With DFT-r2SCAN, we obtain for P substituting for Ru at the coincidence interface of RuAl(110) with Si-terminated 3C-SiC(111) (substituting on the most compressed Ru site, one solute atom per 1.64 nm², matched at 13:20 surface cells, rotated by 16.1°, SiC strained by 0.8% and -1.3%) (remark: not checked against measurements; an idealized interface, with no sites tried inside the SiC; the host has moments that may be an artifact) a bulk-to-segregation-site energy difference for the solute, substitutional in bulk RuAl as reference (negative = exothermic segregation) of 0.03 eV.
With DFT-r2SCAN, we obtain for RuAl (CsCl prototype), Σ3 (111)[1-10] symmetric tilt grain boundary, Ge on Ru site (Γ = 1/0.62 atoms/nm²) (remark: not checked against measurements) an energy change on moving the solute from a substitutional site in bulk RuAl to the most stable segregation site of -0.93 eV.
Calculations on Ni-for-Al substitution at the CSL interface of RuAl(110) and TiN(111) (Ti-terminated) (solute coverage 1 atom per 1.64 nm², 13:21 coincidence cell, 11.3° rotation, TiN strained 1.7% and -1.2%) with DFT-r2SCAN (remark: not checked against measurements; an idealized interface, with no sites tried inside the TiN) yield an energy change on moving the solute from a substitutional site in bulk RuAl to the most stable segregation site of -0.37 eV.
Calculations on Ni substituting for Al at the metastable form of the coincidence interface of RuAl(110) with O-terminated α-quartz SiO2(0001) (most open Al site, solute density 1/1.26 nm⁻², coincidence cell 10:6, twist 0°, ε(SiO2) = 1.1%, -1%) with DFT-r2SCAN (remark: not checked against measurements; an idealized interface, with no sites tried inside the SiO2; the partner has distorted; the clean interface may be only metastable; the host has moments that may be an artifact; the interface was relaxed in a higher electronic state) yield a bulk-to-segregation-site energy difference for the solute, substitutional in bulk RuAl as reference (negative = exothermic segregation) of 0.31 eV.
Calculations on W substituting for Al at the coincidence interface of RuAl(110) with Ta-terminated WC-type TaN(0001) (one solute atom per 1.51 nm², matched at 6:10 surface cells, rotated by 24.7°, TaN strained by 1.6% and -0.5%) with DFT-PBEsol (remark: not checked against measurements; an idealized interface, with no sites tried inside the TaN) yield an energy change on moving the solute from a substitutional site in bulk RuAl to the most stable segregation site of 0.11 eV.
Calculations on P in place of an interfacial Al atom in the RuAl(110)/Ti(0001) coincidence cell (areal solute density 1/1.26 nm⁻², commensurate 10:18 surface cells, θ = 5.3°, ε(Ti) = -2.2%, -4.2%) with DFT-PBEsol (remark: not checked against measurements; an idealized interface, with no sites tried inside the Ti) yield an energy change on moving the solute from a substitutional site in bulk RuAl to the most stable segregation site of -0.15 eV.